1. gaseous MoCp2Cl2, name: dichlorobis(cyclopentadienyl)molybdenum: ωB97M-V//ωB97X-D3(BJ) (remark: not checked against measurements) vertical IE 6.97 eV, adiabatic ionisation energy 6.65 eV, VEA 0.21 eV, EA (adiabatic, anion made up of loosely associated fragments) 1.73 eV, VDE (anion optimizes to a loose complex of fragments) 3.29 eV
2. tetragonal Mo5Si3 (I4/mcm, No. 140), vacancy-mediated Mo self-diffusion jump, 2.72 Å hop between equivalent Mo 16k sites, jump vector (0.2, -0.2, 0) in fractional coordinates: r²SCAN (remark: not checked against measurements) forward hop barrier 2.38 eV
3. F-43m GaAs host with germanium incorporated at 1.56% of the arsenic lattice positions (3.4×10²⁰ cm⁻³), neutral dopants arranged periodically, fixed undoped r2SCAN cell, without spin-orbit interaction: TASK on r2SCAN geometries (remark: not checked against measurements) doping-induced shift of the lowest sublevel of the split valence band edge -0.451 eV, spectral weight in the lowest-energy level arising from valence band edge splitting 7 %, dopant-induced energy shift of the second-lowest-lying state split from the valence-band edge 0.088 eV, share of the valence-band-edge spectral weight in the second-lowest split level 92 %
4. the gas-phase dissociation GaCl2(NHtBu) → GaCl2 + NHtBu: ωB97M-V//ωB97X-D3(BJ) (remark: not checked against measurements) bond cleavage energy at 0 K 3.45 eV
5. polar dissociation of an isolated AlCl2(AsH3) molecule to AlCl2⁻ and AsH3⁺ by electron impact: CCSD(T)//ωB97X-D3(BJ) (remark: not checked against measurements) thermochemical threshold at 0 K 7.73 eV
6. the gas-phase dissociative electron attachment e⁻ + SiMe(NEt2) → SiMe + NEt2⁻: B2GP-PLYP-D3(BJ)//ωB97X-D3(BJ) (remark: not checked against measurements) thermochemical threshold at 0 K 3.32 eV
7. layered hexagonal polymorph of Al0.75Sc0.25N (kept unbuckled) with beryllium on 18.8% of the metal sites and 6.25% of the nitrogen sites vacant for charge balance, unstressed, disorder represented by a single Al27Sc12Be9N45 quasirandom cell: r2SCAN+rVV10 mean atomic charge of Al from Bader analysis 2.50 e, mean atomic charge of Be from Bader analysis 1.73 e, mean atomic charge of Sc from Bader analysis 1.87 e, mean atomic charge of N from Bader analysis -2.35 e
8. the gas-phase dissociation TaF⁻ → Ta⁻ + F: ωB97M-V//ωB97X-D3(BJ) (remark: not checked against measurements; includes a large, rough spin-orbit shift; an atom's spin-orbit lowering may be too small) dissociation energy (T = 0 K) 6.68 eV
9. CH2C(C)N_ads → CH2CC_ads + N_ads on aluminum-terminated Al3Ta(110): r2SCAN+rVV10//rev-vdW-DF2 (remark: the same calculation in rev-vdW-DF2 missed its lab check) energy barrier for the surface reaction from the adsorbed initial state 1.42 eV
10. Hf0.5Zr0.5O2 (polar orthorhombic Pca2₁) doped with Ga on 6.25% of the cation sublattice and charge-balanced by vacancies on 1.56% of O sites, ε = -3% (biaxial), (001) film, Hf15Zr15Ga2O63 SQS supercell, uniform P reversal, spacer and polar layers trading places: r2SCAN+rVV10 mean distance moved by the anions relative to the cations 0.537 Å, path-averaged effective charge of an anion -2.07 e
11. isolated neutral O–Ni atom pair, zero of energy at infinitely separated atoms, lowest electronic state obtained: scalar-relativistic ωB97M-V (remark: not checked against measurements) pair potential V(r) at r = 0.125 Å 10766.5 eV, pair potential V(r) at r = 0.15 Å 7773.2 eV, pair potential V(r) at r = 0.2 Å 4399.8 eV, pair potential V(r) at r = 0.25 Å 2724.2 eV, pair potential V(r) at r = 0.3 Å 1814.0 eV, pair potential V(r) at r = 0.35 Å 1265.7 eV
12. monoclinic ZrHfO4 (Pc, No. 7), copper replacing hafnium (CuHf), polar orthorhombic phase, Hf and Zr in alternate (001) planes, charge -2, spin 1/2, about C1 symmetry, nucleus: Zr with 7 O at 2.02 to 2.37 Å, 3.62 Å from the atom with the most spin: DD-PBE0 on HSE06 geometries integrated spin magnetization in the atom's Voronoi volume 0.002 electrons
13. gaseous MoOS, name: oxosulfidomolybdenum: binary-encounter-Bethe (BEB) theory on Hartree-Fock orbitals with an ωB97M-V threshold (remark: not checked against measurements; Hartree-Fock's electronic state may differ from DFT's) electron-impact ionization rate constant (Maxwellian EEDF, T_e = 2 eV) 4.4e-16 m³/s, electron-impact ionization rate constant (Maxwellian EEDF, T_e = 3 eV) 3e-15 m³/s, electron-impact ionization rate constant (Maxwellian EEDF, T_e = 5 eV) 1.6e-14 m³/s, electron-impact ionization rate constant (Maxwellian EEDF, T_e = 10 eV) 7.4e-14 m³/s
14. an isolated pair of neutral I and Pt atoms, lowest electronic state found: scalar-relativistic r2SCAN HOMO level at 0.9 Å separation -1.71 eV, HOMO level at 1 Å separation -2.60 eV, HOMO level at 1.1 Å separation -4.86 eV, HOMO level at 1.2 Å separation -6.00 eV, HOMO level at 1.3 Å separation -5.50 eV, HOMO level at 1.4 Å separation -5.26 eV
15. amorphous InGaZnO4 of low density (4.75 g/cm³), O atom (bonded to 1 In and 2 Ga at 1.82 to 2.26 Å), defect-free, quenched sample 6: r2SCAN with semicore states (remark: such values missed their lab check; a learned potential made the glass) nuclear quadrupole coupling constant C_Q of ¹⁷O 5.55 MHz
16. elementary step CCHCHC* → CHCHC* + C* on C54-TiSi2(131) with Si/Ti termination (indexed with a < b < c): harmonic transition-state theory on RPBE//rev-vdW-DF2 (remark: the saddle has no imaginary mode on a rigid slab; the barrier may be too low, as DFT didn't follow the whole path) log10 k_f(200 °C) in s⁻¹ -4.5, log10 k_f(300 °C) in s⁻¹ -1.4, log10 k_f(400 °C) in s⁻¹ 0.8